DFT results

* AlMoO3 in C2/c: r2SCAN+U free path beyond which half of the heat is carried at 300 K by the Boltzmann equation in r2SCAN+U 128.4 nm, share of the heat-carrying phonons' scattering that is by four-phonon collisions at 300 K by the Boltzmann equation in r2SCAN+U 3.5 %
* CoCu2O5Si in C2/m: r2SCAN+U free path beyond which half of the heat is carried at 300 K by the Boltzmann equation in r2SCAN+U 63.0 nm, share of the heat-carrying phonons' scattering that is by four-phonon collisions at 300 K by the Boltzmann equation in r2SCAN+U 11.8 %, rise in the lattice thermal conductivity in r2SCAN+U at 300 K with one isotope of each element 0.2 %
* CrMoO7V in P-1: r2SCAN+U free path beyond which half of the heat is carried at 300 K by the Boltzmann equation in r2SCAN+U 5.8 nm, share of the heat-carrying phonons' scattering that is by four-phonon collisions at 300 K by the Boltzmann equation in r2SCAN+U 28.5 %
* RaCu(AsO4)F in P212121: r2SCAN+U free path beyond which half of the heat is carried at 300 K by the Boltzmann equation in r2SCAN+U 26.6 nm, share of the heat-carrying phonons' scattering that is by four-phonon collisions at 300 K by the Boltzmann equation in r2SCAN+U 11.4 %
* CuO6S2Sr in C2/c: r2SCAN+U free path beyond which half of the heat is carried at 300 K by the Boltzmann equation in r2SCAN+U 18.6 nm, share of the heat-carrying phonons' scattering that is by four-phonon collisions at 300 K by the Boltzmann equation in r2SCAN+U 13.4 %
* CrGaMgO4 in P4122: r2SCAN+U free path beyond which half of the heat is carried at 300 K by the Boltzmann equation in r2SCAN+U 221.7 nm, share of the heat-carrying phonons' scattering that is by four-phonon collisions at 300 K by the Boltzmann equation in r2SCAN+U 2.0 %
* CrO2 in Pnma: r2SCAN+U free path beyond which half of the heat is carried at 300 K by the Boltzmann equation in r2SCAN+U 54.3 nm, share of the heat-carrying phonons' scattering that is by four-phonon collisions at 300 K by the Boltzmann equation in r2SCAN+U 3.6 %